LiKO (space group Cmce), (001) surface, 12.8 Å film; DFT-LDA; electron affinity: 2.6 eV
Zn2Au2LaMg (space group P-3m1); r2SCAN meta-GGA; density of states within about 0.2 eV of the Fermi level: 0.561 states/eV per atom
Lu2O2S (space group P-3m1), N substituting for O, 1 in 12; r2SCAN meta-GGA; lattice constant a: 3.707 Å; lattice constant c: 6.483 Å; mean distance from the doped site to its 4 nearest neighbours: 2.259 Å; change in volume per atom: 0.486 %
Ga4P2SbAs (space group Pm); GGA-PBEsol; shear modulus (Hill average): 41.98 GPa; Young's modulus (Hill average): 104.9 GPa; highest zone-centre vibration of the computed cell: 363.7 cm⁻¹; energy of mixing from Ga2PSb and Ga2PAs in the Pmc21 structure: 13.67 meV/atom; Poisson's ratio (Hill average): 0.250; Vickers hardness (empirical estimate): 6.339 GPa
Al4TeS3Se2 (space group Cm); GGA-PBEsol; calculated band gap: 2.3 eV
CuPd5Mg4 (space group P4/mmm), (101) surface, 12.3 Å film; r2SCAN meta-GGA; surface energy: 1.6 J/m2
HfSc3Mg2 (space group P4/mmm), In_Mg defect, 1 in 8; r2SCAN meta-GGA; density of states within about 0.4 eV of the Fermi level: 0.955 states/eV per atom
VTa4Ge3 (space group I4/mcm); GGA-PBEsol; volume: 16 Å³/atom
Pt2TiSe3Te3 (space group P3m1), Sb_Te defect (site 1 of 3), 1 in 12; r2SCAN+D3(BJ); lattice constant a: 3.846 Å; lattice constant c: 16.51 Å; mean distance from the doped site to its 3 nearest neighbours: 2.677 Å; change in volume per atom: -0.477 %
Sr2AlNbO6 (space group Fm-3m), Ru substituting for Al, 1 in 4; vdW-DF-cx; net spin moment of the cell: 1 μB; largest spin moment on one atom: 0.709 μB
A15 AuTa3, Nb_Ta defect, 1 in 24; r2SCAN meta-GGA; lattice constant a: 5.211 Å; mean distance from the doped site to its 14 nearest neighbours: 3.030 Å; change in volume per atom: 0.004 %
BiCuBaAs (space group P4/nmm); SevenNet-0 (machine-learned potential); elastic constant C44: 7.85 GPa; Poisson's ratio (Hill average): 0.308; longitudinal speed of sound in a polycrystal: 2.626 km/s; transverse speed of sound in a polycrystal: 1.383 km/s; elastic Debye temperature: 151.1 K